gaseous Co(dmamp)3, dmamp: 1-dimethylamino-2-methyl-2-propoxo
functional: ωB97M(2)//PBE0-D3(BJ)
remark: a ground state's spin is unsure
relative energy of the triplet spin state with respect to the quintet: -26.0 kJ/mol
energy of the broken-symmetry singlet relative to the quintet: 17.1 kJ/mol